Task: estimate the DFT (PBEsol) result for Ni2GeSi (Pmc21).
Answer: V/N 12 A^3/atom